Formula  Space group  Case  Theory  Remark  Isotropic hyperfine coupling constant of ¹⁷⁷Hf [MHz]  ¹⁷⁷Hf dipolar HFC A_dip (A∥ = A_iso + 2A_dip) [MHz]
monoclinic HfO2  P21/c  interstitial Fe, charge +3, spin 3/2, about Ci symmetry, nucleus: Hf with 7 O at 2.03 to 2.23 Å, 3.01 Å from the atom with the most spin, mean of 2 alike  DD-PBE0 on HSE06 geometries  hardly checked against measurements for such a metal; the isotropic part lacks core polarization  4.68  0.38
hafnium silicate (HfSiO4)  I4_1/amd  oxygen divacancy, charge -3, spin 1/2, about C1 symmetry, nucleus: Hf with 6 O at 2.19 to 2.68 Å and 1 Hf at 3.06 Å, with the most spin  DD-PBE0 on HSE06 geometries  hardly checked against measurements for such a metal; the orbital term is left out, and may be large; the isotropic part lacks core polarization  -40.1  -10.2
HZO (HfZrO4)  Pc  native O interstitial, polar orthorhombic phase, Hf and Zr in alternate (001) planes, charge -1, spin 1/2, about C1 symmetry, nucleus: Hf with 7 O at 2.06 to 2.22 Å, 2.07 Å from the atom with the most spin  DD-PBE0 on HSE06 geometries  this charge is never the stable one; the isotropic part lacks core polarization  -10.6  -0.42